## Zr-Re-Tc compound ZrReTc in #74
anisotropic Eliashberg theory in r2SCAN results
superconducting temperature by anisotropic Eliashberg theory in r2SCAN: 17.9 K